DFT results

monoclinic HfO₂, B interstitial (Bᵢ), charge -2, spin 1/2, about C1 symmetry, nucleus: Hf with 7 O at 2.02 to 2.40 Å and 1 B at 2.66 Å, 2.66 Å from the atom with the most spin
functional: HSE06
remark: hardly checked against measurements for such a metal; this charge is never the stable one; the orbital term is left out, and may be large; the isotropic part lacks core polarization
smallest-magnitude principal value of the ¹⁷⁷Hf hyperfine tensor: 28.0 MHz
¹⁷⁷Hf principal hyperfine coupling constant (middle by magnitude): 29.0 MHz
principal component of A(¹⁷⁷Hf) with the largest absolute value: 34.7 MHz

HfZrO4 (Pc), vacancy of O next to a vacancy of Zr, polar orthorhombic phase, Hf and Zr in alternate (001) planes, charge -1, spin 1/2, on the O site with 1 Hf and 2 Zr at a mean 2.11 Å, about C1 symmetry, nucleus: Hf with 7 O at 2.09 to 2.23 Å, 2.09 Å from the atom with the most spin
functional: HSE06
remark: this charge is never the stable one; the isotropic part lacks core polarization
smallest-magnitude principal value of the ¹⁷⁷Hf hyperfine tensor: -15.8 MHz
¹⁷⁷Hf principal hyperfine coupling constant (middle by magnitude): -17.0 MHz
principal component of A(¹⁷⁷Hf) with the largest absolute value: -19.0 MHz